LDA predicts that InGaN$_{2}$ (space group R$\bar{3}$m) has a volume of 10.7 Å³/atom.